First-principles data

cod adsorbed on Ir(111) (cod: 1,5-cyclooctadiene) was studied in detailed balance with unit sticking on rev-vdW-DF2 (remark: this method missed its lab check on binding energies), where its log10 of the rate constant for desorption in s⁻¹ at 200 °C equals -2.9, its log10 of the rate constant for desorption in s⁻¹ at 300 °C equals 0.9 and its log10 of the rate constant for desorption in s⁻¹ at 400 °C equals 3.6.

Within r2SCAN meta-GGA, Cl occupying the oxygen site in a-In₂O₃ (relative to half a molecule each of Cl₂ and O₂, electron chemical potential at the CBM, O site originally bonded to In at 2.04, 2.05 and 2.10 Å) (remark: a learned potential made the glass; not checked against measurements; one site in one model; may include the glass's own relaxation; includes a lasting rearrangement of the glass) is found to have an E_form, charge state +1 of 0.99 eV.

A substrate-free layer, 1.73 nm thick, parallel to the (100) plane of Mo (#229) (11 monolayers, 300 K, transport along [001]) was studied in RPBE on rescaled r2SCAN geometries (remark: not checked against measurements), where its ballistic conductance normalised to width equals 19.8 G₀/nm, its conductance per unit cross-section in the ballistic limit equals 0.878 ×10¹⁵ S/m², its conductance per unit cross section relative to bulk in the ballistic limit equals 0.705 and its (σ/τ)/(σ/τ)_bulk at equal constant τ equals 0.416.

Within B3LYP-D4/C-PCM, the aqueous cleavage of the Si-O bond of Si(OH)2F-OSiH3 (a cluster model of SiO2) by HF (3 further explicit waters, etchant at 1 mol/L, associative path) (remark: this method missed its lab check) is found to have a Gibbs free energy at 25 °C of the upper point relative to the lower point (points taken from the ωB97M-V barrier) of 45.3 kJ/mol.

W incorporated on the Si sublattice (WSi) in Si₂Ti (#63) (Si (4c), 1NN: Si, 2.51 Å) was studied in r2SCAN meta-GGA (remark: not checked against measurements), where its ΔE_f relative to the most stable W site (Ti-rich limit set by E_f = 0 for a native defect) equals 0.51 eV, its ΔE_f relative to the most stable W site (Si-rich limit set by E_f = 0 for a native defect) equals 3.92 eV and its formation energy relative to the most stable W site, at the midpoint of the chemical potential range equals 2.10 eV.

the gas-phase reaction SnH3Ph → SnH3 + Ph was studied in a collision-limit estimate on ωB97M(2)//PBE0-D3(BJ) (remark: not checked against measurements), where its log10(k∞,max/s⁻¹) at 200 °C equals -18.9, its log10(k∞,max/s⁻¹) at 300 °C equals -12.6 and its log10(k∞,max/s⁻¹) at 400 °C equals -8.1.

An O atom (bonded to 3 In and 1 Zn; 3.35 Å from the defect) at an O vacancy holding one H (charge +1; as H on metal; the missing O was bonded to 3 In and 1 Zn; nearest metals In at 2.1 Å, In at 2.2 Å, Zn at 2.4 Å, In at 2.8 Å and In at 3.4 Å) in amorphous 10:1:1 indium-gallium-zinc oxide was studied in r2SCAN meta-GGA (remark: such values missed their lab check; a learned potential made the glass), where its ¹⁷O quadrupole coupling constant (C_Q) equals 2.41 MHz and its electric field gradient asymmetry parameter equals 0.45.

The reaction O-[C5H15N2Si]* + MoO2Cl2 → O-MoOCl2(O[C5H15N2Si])* at a full inhibitor layer of tris(dimethylamino)(methyl)silane (bound by SiMe(NMe2)3 + H* → SiC5H15N2* + C2H7N; 1.4 per nm²) on amorphous SiO2 with 4.1 OH per nm² (1.45 nm² cell, gas at 10 Pa) was studied in transition-state theory on HSE06-D3(BJ)//r2SCAN+rVV10 (remark: not checked against measurements; a higher saddle may lie on the way; an unconfirmed saddle; one patch of a glass that a learned potential made; other bonds change too; the slab has a lower form; with estimated vibrations), where its log10[k(400 °C)/s⁻¹] for the adsorbed precursor state reacting equals 7.8.

Within ωB97M-V//PBE0-D3(BJ), the gas-phase reaction RhCp(CO)(NMe3) → RhCp(CO) + NMe3 (remark: not checked against measurements; a ground state's spin is unsure) is found to have a BDE at 298 K of 140.3 kJ/mol, a Δ_rG (298 K, 1 bar) of 87 kJ/mol, a Δ_rG (500 K, 1 bar) of 49 kJ/mol and a Δ_rG (700 K, 1 bar) of 12 kJ/mol.

Within r2SCAN-D4//PBE0-D3(BJ), gaseous BH3 (p = 10 Pa, p(N₂) = 100 Pa) (remark: not checked against measurements) is found to have a log10 of the equilibrium monomer fraction at 100 °C, per formula unit of -7.6, a log10 of the equilibrium monomer fraction at 200 °C, per formula unit of -4.8, a log10 of the equilibrium monomer fraction at 300 °C, per formula unit of -3.0 and a log10 of the equilibrium monomer fraction at 400 °C, per formula unit of -1.7.

Au at the Cu/β-Si₃N₄ coincidence phase boundary, (111) plane of Cu against (0001) plane of β-Si₃N₄ (minimum-energy interstitial site, 1 solute atom/0.50 nm², supercell matching 9:1 surface cells, rotation θ = 0°, ε(Si₃N₄) = -0.3%, -0.3%) was studied in r2SCAN meta-GGA (remark: not checked against measurements; an idealized interface, with no sites tried inside the Si3N4), where its ΔE_seg (bulk Cu substitutional reference, negative = exothermic segregation) equals 1.33 eV.

The Al–H complex (Al_{Si}–Hᵢ) in 4H-CSi (4H host, nearly Cs-symmetric S = 1/2 center at the silicon k site, net charge -1) was studied in HSE06 hybrid DFT (remark: this charge is never the stable one), where its spin population summed over all Al atoms equals 0.01 electrons, its spin population summed over all C atoms equals 0.34 electrons, its spin population summed over all H atoms equals 0.48 electrons and its spin population summed over all Si atoms equals 0.17 electrons.

amorphous Ru₃₇Ta₃₇N₂₆ with one Ta atom replaced by W (unweighted average over sites) was studied in r2SCAN meta-GGA (remark: a learned potential made the glass), where its Bader charge of W equals 1.24 e, its volume of the Bader basin of W equals 14.3 Å^3, its μ(W) equals 0.0 μB and its d_NN of W equals 2.02 Å.

the gas-phase dissociative ionization e⁻ + Si(NMe2)(OMe)2 → Si(OMe)2 + NMe2⁺ + 2 e⁻ was studied in ωB97M-V//ωB97X-D3(BJ) (remark: not checked against measurements; a ground state's spin is unsure; the ion is taken intact, though it has a lower isomer), where its thermochemical threshold at 0 K equals 10.58 eV.

Within rev-vdW-DF2, the band of the antisymmetric C-H stretch of CH3 bonded to Si (4 modes per cell) at the reacting site after the step N-H* + SiMe2(NMe2)2 → N-SiMe2(NMe2)* + HNMe2 on β-Si₃N₄(0001) functionalized with NH₂ at 6.0/nm² and NH at 6.0/nm² (1.5 nm² supercell) (remark: such values missed their lab check in r2SCAN+rVV10; the product may have lower forms) is found to have an intensity-weighted average harmonic wavenumber of 3003 cm-1.

Within r2SCAN+rVV10, a surface W atom (bonded to H and 10 W, and to S of the adsorbate; 0.1 Å above the adsorbate-free surface's top heavy atom) beside reacted MeSH (split into CH3S (on W) and H (on W)) on W(110) (clean surface) (θ = 0.88 nm⁻²) (remark: other products may be lower) is found to have a bonded W–H distance of 2.03 Å, a length of the shortest tungsten–tungsten bond of 2.70 Å, a longest W–W bond length of 3.20 Å and a tungsten–sulfur bond distance to the adsorbate of 2.45 Å.

Within ωB97M-V//ωB97X-D3(BJ), the gas-phase dissociation SiCl2(OiPr)⁻ → SiCl(OiPr)⁻ + Cl (remark: not checked against measurements) is found to have a dissociation energy at 0 K of 4.94 eV.

the gas-phase dissociative electron attachment e⁻ + InCl(NEt2) → In(NEt2) + Cl⁻ was studied in r2SCAN-D4//ωB97X-D3(BJ) (remark: not checked against measurements), where its thermochemical threshold at 0 K equals -0.93 eV.

Within RPBE//rev-vdW-DF2, the elementary step CH₂NCCH* + O* → CHCNCH* + OH* on Ru(101̄1) (remark: not checked against measurements) is found to have a reaction energy with each species adsorbed separately of 0.76 eV.

Within r2SCAN-D4//ωB97X-D3(BJ), dissociative electron ionisation of an isolated SiOF molecule into SiF⁺, atomic oxygen and 2 outgoing electrons (remark: not checked against measurements) is found to have a thermochemical threshold at 0 K of 13.46 eV.

The reaction O-[C3H9Si]* + Hf(NMe2)4 → O-Hf(NMe2)3* + [C3H9Si]NMe2 (Hf(NMe2)4 = tetrakis(dimethylamido)hafnium) at a full inhibitor layer of (dimethylamino)trimethylsilane (bound by SiMe3(NMe2) + H* → SiC3H9* + C2H7N; 3.0 per nm²), less one molecule per cell, on hydroxylated monoclinic ZrO2(-111), with 4.5 bridging OH per nm² (1.33 nm² cell) was studied in HSE06-D3(BJ)//r2SCAN+rVV10 (remark: not checked against measurements), where its ΔE_rxn (separated reactants → adsorbed products) equals -0.06 eV.

The C–H complex (C_{S}–Hᵢ) in 2H-MoS₂ (#194) (2H polytype, at the measured lattice, charge -1, atom: Mo with 1 C at 2.11 Å and 5 S at 2.40 to 2.41 Å, 2.1 Å from the defect) was studied in PBEsol ΔSCF on r2SCAN geometries (remark: such values missed their lab check, which had only other elements), where its Mo 3d core-level binding energy shift from the defect-free crystal equals -0.62 eV.

The reaction Ga* + 3 F* + Hacnac(g) → Ga vacancy + GaF2(acnac)(g) + HF(g) (acnac = 4-iminopent-2-en-2-olate) at a top Ga atom (originally bonded to 3 F and 2 O) on (010) surface of fluorinated β-Ga₂O₃, 11.6 F atoms/nm² (surface unit cell of 1.37 nm²) was studied in r2SCAN+rVV10 (remark: this method missed its lab check on which materials etch; the surface is metastable, as it has a lower form), where its total reaction energy per atom removed equals 3.81 eV.

gaseous GaEt2⁺ (singlet, cation of: diethylgallium) was studied in ωB97X-D3(BJ), where its ZPE equals 3.561 eV.